Computed values

5-cation-layer free-standing (111) slab of cubic P-43m HfO2, at -6% biaxial strain, bare, held to its symmetry by r²SCAN+rVV10 (remark: not checked against measurements; keeps its phase only while its symmetry is held) => mean Bader charge of the cations in cation layer 1 from the face the polarization points toward 2.66 e, mean Bader charge of the cations in cation layer 2 from the face the polarization points toward 2.66 e, mean Bader charge of the cations in cation layer 3 from the face the polarization points toward 2.66 e, mean Bader charge of the cations in cation layer 4 from the face the polarization points toward 2.66 e, mean Bader charge of the cations in cation layer 5 from the face the polarization points toward 2.66 e
a free-standing (101) film of 8 cation layers cut from polar orthorhombic (Pca21) ZrO2, polar axis c, at -3% biaxial strain, with 1 × (OH⁻ added on the positive face and H⁺ added on the negative face) per 35 Å² cell by r²SCAN+rVV10 (remark: not checked against measurements) => mean Bader charge of the cations in cation layer 1 from the face the polarization points toward 2.61 e, mean Bader charge of the cations in cation layer 2 from the face the polarization points toward 2.65 e, mean Bader charge of the cations in cation layer 3 from the face the polarization points toward 2.68 e, mean Bader charge of the cations in cation layer 4 from the face the polarization points toward 2.67 e, mean Bader charge of the cations in cation layer 5 from the face the polarization points toward 2.67 e, mean Bader charge of the cations in cation layer 6 from the face the polarization points toward 2.67 e
a free-standing (101) film of 12 cation layers cut from polar orthorhombic (Pca21) Hf0.5Zr0.5O2, polar axis c, Hf and Zr in alternate planes, with 1 × (OH⁻ added on the positive face and H⁺ added on the negative face) per 37 Å² cell by r²SCAN+rVV10 (remark: not checked against measurements) => mean Bader charge of the cations in cation layer 1 from the face the polarization points toward 2.61 e, mean Bader charge of the cations in cation layer 2 from the face the polarization points toward 2.65 e, mean Bader charge of the cations in cation layer 3 from the face the polarization points toward 2.67 e, mean Bader charge of the cations in cation layer 4 from the face the polarization points toward 2.67 e, mean Bader charge of the cations in cation layer 5 from the face the polarization points toward 2.67 e, mean Bader charge of the cations in cation layer 6 from the face the polarization points toward 2.67 e